First-principles data

Formula  Space group  System  Method  Stokes shift of Ce³⁺ [eV]
tetragonal NaLiCa2Lu2Si2O8F4  I4_1/acd, no. 142  -  r2SCAN+U ΔSCF  0.31
tetragonal Ca3SiO5 (C3S)  P4/ncc, no. 130  -  r2SCAN+U ΔSCF  0.39
BaCaSiO4  Pnma  -  r2SCAN+U ΔSCF  0.41
monoclinic Ca2Gd4Al7Si3O23N  C2, no. 5  -  PBEsol ΔSCF  0.29
orthorhombic SrCa3Lu8O16  Pmn2_1, no. 31  site: Ca1  r2SCAN+U ΔSCF  0.30
monoclinic CaAl2O4 (calcium monoaluminate)  P2_1/m, no. 11  -  r2SCAN+U ΔSCF  0.34
La2Si3O9  P63/m  -  r2SCAN+U ΔSCF  0.80